Calculated properties

| Compound | Symmetry | Case | Method | Remark | Result |
|---|---|---|---|---|---|
| one palladium atom incorporated on the aluminum sublattice of IrAl at 2.2 Å below the Al/Ir-terminated (110) face | - | - | rev-vdW-DF2 | - | z(Pd) − z(top atoms of clean surface) -2.23 angstrom; off-site relaxation distance of palladium 0.01 angstrom; shortest Pd–Ir distance 2.59 angstrom; shortest Pd–Al distance 2.99 angstrom; net charge on palladium (Bader partitioning) -0.13 e; largest atomic displacement in the host lattice 0.11 angstrom |
| tantalum(III) nitride | #189 | substitutional Rh on the N site (RhN), element-rich limits at μi = μi(pure element) or where a vacancy formation energy reaches zero, other compounds neglected | optB86b-vdW on r2SCAN geometries | not checked against measurements; may not be converged with the cell's size | defect formation energy of dissolved Rh, Ta-rich chemical potentials, bulk Rh reference 4.79 eV; defect formation energy of dissolved Rh, N-rich chemical potentials, bulk Rh reference 7.47 eV |
| molybdenum hemicarbide | #60 | (010) surface, ζ-Fe2N-type structure, axes a < c < b, 18.2 Å slab, relaxed in the 1×1 cell, cut between atomic planes 1.54 Å apart, with Mo and C outermost on both sides, for the C atom 1.48 Å below the outermost atom | r2SCAN meta-GGA | r2SCAN probably overstates the clean faces' magnetism | atomic displacement along the outward surface normal from the bulk-truncated position 0.05 angstrom; in-plane displacement from the bulk position 0.00 angstrom; Bader effective charge Q -1.55 e; minimum C-Mo distance 2.031 angstrom |
| low-cristobalite SiO2(101) (single-silanol coverage: 4.9 nm⁻²) | - | band of the antisymmetric Hf-Cl stretch of Cl bonded to Hf (one mode per cell) at the reacting site before the step O-HfCl3* + tBuOH → O-HfCl2(OtBu)* + HCl (earlier: HfCl4 binds at O-H and loses Cl as HCl), supercell cross-section 1.6 nm² | rev-vdW-DF2 | not checked against measurements; less sure, as it couples to atoms that were held | out-of-plane IR intensity per cell 3.1 km/mol |
| ZB gallium monoarsenide | - | interstitial Fe atom (Fe_i), charge +2, spin 2, about C3v symmetry, nucleus: As with 4 Ga at 2.51 to 2.52 Å and 1 Fe at 2.61 Å, 2.61 Å from the atom with the most spin | r2SCAN on HSE06 geometries | - | local spin population from Voronoi analysis 0.068 electrons |
| orthorhombic (Pca2_1) ZrO2(001) ferroelectric capacitor with Zr-terminated ZrN(111) electrodes at zero bias | - | 8 cation layers thick, ZrN (NaCl structure) strained to the film's in-plane lattice, single-domain state, abrupt interfaces, polarization zero at cubic fluorite | LDA on r2SCAN+rVV10 geometries | the same calculation in HSE06 missed its lab check; the electrode is strained by up to 6.2%; a band edge is near the Fermi level in r2SCAN+rVV10, so carriers may spill into the film; electrons in the film probably pin an interface's barrier | Schottky barrier for electrons ΦBn (P away from the contact) 0.62 eV; n-type SBH (polarization into the interface) 0.15 eV |
| reaction Al(hfac)(CH3)2* → Al(hfac)(CH3)* + CH3* on Al/Cu-terminated η2-CuAl(001) (axes b < c < a) | - | hfac: hexafluoroacetylacetonate | RPBE//rev-vdW-DF2 | - | barrier height from the adsorbed reactant to the transition state 0.57 eV; transition-state energy referenced to the vapour-phase reactant -0.12 eV |
| hydroxylated anatase TiO2(001), with 4.7 terminal OH per nm² | - | O atom (in C6H18N3O3Ti; bonded to O and C, and to Ti of the surface) of the adsorbed product of the step O-Ti(NMe2)3* + O3 → O-Ti(NMe2)2(NMeCH2-OOOH)* (earlier: Ti(NMe2)4 binds at O-H and loses NMe2 as HNMe2), coverage 0.78 per nm² | PBEsol ΔSCF on r2SCAN+rVV10 geometries | its lab check passed, but had no case like this; the real surface's full reconstruction is left out; the product may have lower forms; less sure, as electrons probably drifted into a level that the hole pulls down | O 1s core ionization energy (relative to the vacuum level of the surface with no adsorbate, calibrated using one experimental peak) 538.66 eV; binding energy offset of the oxygen 1s photoemission peak from the substrate's own peak 2.98 eV |
| In2O3 (cubic, Ia-3) with a substitutional S content of 9.5×10²⁰/cm³ (2.08% of O lattice sites) | - | periodically doped with neutral impurities, r2SCAN cell parameters from before doping, excluding SOC | r2SCAN meta-GGA | not checked against measurements | M_rms·V_cell for dopant scattering of electrons (q = 0.62 Å⁻¹, states 1.21 eV from Ec) 29 eV Å³ |
| bare GaN(10-10) | - | band of the antisymmetric Ga-N stretch of N bonded to three Ga and Hf (mixed with the skeletal bend at Ga bonded to four N; the 3rd highest in wavenumber of 3 such; 3 modes per cell) at the reacting site after the step Hf(NMe2)4 → Hf(NMe2)3* + NMe2*, supercell cross-section 1.0 nm² | r2SCAN+rVV10 | the product may have lower forms | average length of the stretching bonds 2.036 angstrom; bond-parallel Cartesian force constant k∥ between the two bonded atoms 3.6 eV/Å²; share of the assigned vibration in the band 26 % |
| breaking of the Si-N bond in a cluster model of SiCN, SiF3-N(CH3)2, by HF with H3O⁺ participation in the aqueous phase | - | 3 additional explicit water molecules, 1 M preassociated etchant, associative pathway | ωB97M-V/C-PCM//B3LYP-D4 | this method missed its lab check | G(reactant complex) − G(separated reactants) at 25 °C 32.8 kJ mol⁻¹; ΔG_TS1 vs. isolated reactants (Si–F bond making plus 2 H transfers, T = 25 °C) 33.7 kJ mol⁻¹; ΔG of the first intermediate (adduct) vs. separated reactants at 25 °C -64.1 kJ mol⁻¹; Gibbs free energy of TS2 (Si–O bond formation) relative to the separated reactants at 25 °C -47.3 kJ mol⁻¹; Gibbs energy ΔG of the 2nd intermediate (addition complex) relative to the infinitely separated reactants at 25 °C -63.5 kJ mol⁻¹; free energy of the third transition state (Si-N bond breaking with hydrogen transfer) with respect to the isolated reactants at 25 °C 12.9 kJ mol⁻¹ |
| aqueous-phase Si–N bond breaking by HF in silicon nitride modeled by the Si(NH2)2(OH)-NHSiH3 cluster | - | associative attack at 1 molar etchant, with 6 more water molecules included explicitly | ωB97M-V/C-PCM//B3LYP-D4 | this method missed its lab check | relative free energy of TS7 with respect to the isolated reactants (Si-N bond scission, at 25 °C) -11.3 kJ mol⁻¹; G(product complex) − G(separated reactants) at 25 °C -63.2 kJ mol⁻¹ |